Crystal & System & Method & Remark & Total spin population on the O atoms [electrons] & Total spin population on the Tc atoms [electrons] & Total spin population on the Zn atoms [electrons] \\
\hline
zinc oxide (ZnO) & Tc-on-Zn substitution, net charge +2, electron spin 1/2, roughly Cs local symmetry & DD-PBE0 on HSE06 geometries & the ground state is unsure & 0.17 & 0.81 & 0.02 \\